When a Ge dopant on a Si site (GeSi) (next to 6 Cu and 3 Mg) in MgCuSi [P31m] (1 in 9) is calculated with PET-MAD-S 1.6 (machine-learned potential), the substitution energy is -0.1 eV. We ran PBEsol on Fe₃PtNi₂(110) [P4/mmm] (7.3 Å film) and found that its surface energy γ is 2.6 J/m2. We ran r2SCAN+D4 on a neutral vacant P site (VP) (next to 1 Ga and 3 In) in In₄GaP₂As₃ [P1] (30-atom cell, from the pure elements) and found that its formation energy E_f is 3.0 eV. When Mg₃Hg₂Se₅(100) [I-4m2] (4.3 Å film) is calculated with r²SCAN, the CBM depth below vacuum is 3.8 eV. We ran HSE06 on a neutral vacant Hf site (VHf) in Mg₂Sc₃Hf [P4/mmm] (24-atom cell) and found that its average DOS within approximately ±0.4 eV of the Fermi level is 0.692 states/eV per atom. When the (100) surface of SrScSb [P4/nmm] (6.8 Å film) is calculated with WC, the WF is 2.3 eV. We ran AM05 on LaRh₃Ga₂ [P6/mmm] and found that its average DOS within approximately ±0.4 eV of the Fermi level is 0.507 states/eV per atom. We ran WC on Sr₂ZnGa₄Al₃ [P-4m2] and found that its average DOS within approximately ±0.4 eV of the Fermi level is 0.260 states/eV per atom. When V₄Ni₂P₃ [Amm2] is calculated with r²SCAN, the bulk modulus is 226 GPa. We ran PBEsol on W₃Mo [I4/mmm] and found that its atomic volume is 16 A^3/atom. When PbSnS2 [R-3m] is calculated with r²SCAN, the computed highest occupied to lowest unoccupied eigenvalue gap is 0.046 eV. When a neutral B vacancy in AlB2-type VB2 [P6/mmm] (24-atom cell) is calculated with rSCAN, the average DOS within approximately ±0.4 eV of the Fermi level is 0.366 states/eV per atom. We ran TM on Hf₄ZrCN₄ [I4mm] (remark: doubtful) and found that its average DOS within approximately ±0.4 eV of the Fermi level is 0.262 states/eV per atom. When a vanadium dopant on a Hf site in HfPtZn [P-62m] (16.7% V) is calculated with r²SCAN (remark: doubtful), the average DOS within approximately ±0.4 eV of the Fermi level is 0.533 states/eV per atom, the total spin moment per cell is 2.3 Bohr magnetons and the largest single-site spin moment (m_max) is 2.190 Bohr magnetons. We ran HSE06 on a neutral vacant Al site (VAl) (next to 8 Co) in Co₃NiAl₄ [P4/mmm] (32-atom cell) and found that its largest single-site spin moment (m_max) is 1.052 Bohr magnetons. We ran SevenNet-l3i5 (machine-learned potential) on an Ag dopant on a Na site (AgNa) in NaH₃PNO₃ [P6₃] (1 in 6) and found that its substitution energy is 3.4 eV.